First-principles data

HgCd7Te8 (space group F-43m) by r2SCAN+rVV10 => energy above hull 2 meV/atom, cohesive energy 2.35 eV/atom, density 6.02 g/cm³, formation energy with spin-orbit coupling -0.466 eV/atom
MnCeLi2Cl8 (space group #10) by r2SCAN+U+rVV10 => formation energy -2.0 eV/atom
tricalcium aluminate (space group #139), (101) slab, top layer AlO, then O, from the bulk band edges by HSE06 hybrid DFT => electron affinity 1.2 eV
Au4AgMg (space group #12), (110) slab, top layer half a layer of Au, then Au and Mg by r2SCAN meta-GGA => work function 4.6 eV
orthorhombic bismuth triselenide, substitutional Sn impurity at the Bi site, 4c position, (x, y, z) = (0.01, 0.25, 0.17), growth chemical potentials minimizing the defect's E_form by r2SCAN+rVV10 with HSE06 band edges (remark: further charges may be stable) => formation energy with Fermi level in mid gap 0.49 eV
Sr4BaO5 (space group #12), (101) slab, top layer Sr4BaO5, then Sr4BaO5, from the bulk band edges by HSE06 hybrid DFT => electron affinity 0.1 eV
Sr2Rh3IrSb4 (space group P-4m2), (001) surface, ending in Sr over Rh by r2SCAN meta-GGA => work function 2.2 eV
Cr4AlNiS8 (space group #216), (110) slab, top layer S (out of CrS2), then CrS (out of CrS2), NiAlCr2S4 and CrS2, from the bulk band edges by HSE06 hybrid DFT => ionization energy 6.1 eV
β-barium orthotitanate, Ti vacancy, in the growth environment that most promotes this defect by r2SCAN with HSE06 band edges (remark: further charges may be stable) => formation energy with Fermi level at valence band top (charge +3) -1.46 eV, formation energy with Fermi level at valence band top (charge +2) -0.66 eV, formation energy with Fermi level at valence band top (charge +1) 0.88 eV, formation energy with Fermi level at valence band top (charge 0) 2.87 eV, formation energy with Fermi level at valence band top (charge -1) 5.44 eV, formation energy with Fermi level at valence band top (charge -2) 7.70 eV
AgInTe1.5S0.5 (space group I-42d), random alloy by r2SCAN+rVV10 => formation energy -0.4 eV/atom
wurtzite AlN (space group P63mc), Ga on Al's site next to S on N's site by HSE06 hybrid DFT => net spin moment (charge +1) 0 μB, net spin moment (charge 0) 1 μB, net spin moment (charge -1) 0 μB
C4H2N5NaO (space group #14) by r2SCAN+rVV10 => nearest neighbours (O–H) 0.98 Å, nearest neighbours (C–N) 1.16 Å, nearest neighbours (N–N) 1.32 Å, nearest neighbours (Na–O) 2.31 Å